Computed values

derived from displacements and Berry phases for the dielectric response (r2SCAN) predicts that Ca2Ru2O7 in Ima2 has a mean frequency of the polar vibrations of 159 cm⁻¹.
derived from displacements and Berry phases for the dielectric response (r2SCAN+U) gives FeV3O8 in P1 a mean frequency of the polar vibrations of 228 cm⁻¹.
derived from displacements and Berry phases for the dielectric response (r2SCAN+U) predicts that MnV5O12 in Pm has a mean frequency of the polar vibrations of 137 cm⁻¹.
derived from displacements and Berry phases for the dielectric response (r2SCAN+U) predicts that LuVO3 in Pnma has a mean frequency of the polar vibrations of 210 cm⁻¹.
derived from displacements and Berry phases for the dielectric response (r2SCAN+U) predicts that CmTiMoO6 in Pna2_1 has a mean frequency of the polar vibrations of 160 cm⁻¹.
derived from displacements and Berry phases for the dielectric response (r2SCAN+U) predicts that triclinic perovskite bismuth nickelate has a mean frequency of the polar vibrations of 149 cm⁻¹.
derived from displacements and Berry phases for the dielectric response (r2SCAN+U) gives Fe2TiO5 (ferric titanate) in Cmc2_1 a mean frequency of the polar vibrations of 288 cm⁻¹.
derived from displacements and Berry phases for the dielectric response (r2SCAN) predicts that hexagonal gadolinium oxide in P-3m1 has a mean frequency of the polar vibrations of 223 cm⁻¹.
derived from displacements and Berry phases for the dielectric response (r2SCAN+U) gives Bi3FeMo2O12 (bismuth iron molybdate) in C2/c a mean frequency of the polar vibrations of 101 cm⁻¹.
derived from displacements and Berry phases for the dielectric response (r2SCAN+U) predicts that SrMnO3 (strontium manganite) in Pm-3m has a mean frequency of the polar vibrations of 191 cm⁻¹.
derived from displacements and Berry phases for the dielectric response (r2SCAN+U) gives TiV2O6 in P2_1 a mean frequency of the polar vibrations of 161 cm⁻¹.
derived from displacements and Berry phases for the dielectric response (r2SCAN+U) predicts that BiVO3 in P2_1/c has a mean frequency of the polar vibrations of 33 cm⁻¹.
derived from displacements and Berry phases for the dielectric response (r2SCAN) gives Ti3Ru2O11 in C2/c a mean frequency of the polar vibrations of 103 cm⁻¹.
derived from displacements and Berry phases for the dielectric response (r2SCAN+U) predicts that Fe2TaO5 in P-1 has a mean frequency of the polar vibrations of 78 cm⁻¹.
derived from displacements and Berry phases for the dielectric response (r2SCAN+U) predicts that LaGdCuTiO6 in Pc has a mean frequency of the polar vibrations of 153 cm⁻¹.
derived from displacements and Berry phases for the dielectric response (r2SCAN+U) predicts that Bi2FeTa3O12 in Pc has a mean frequency of the polar vibrations of 93 cm⁻¹.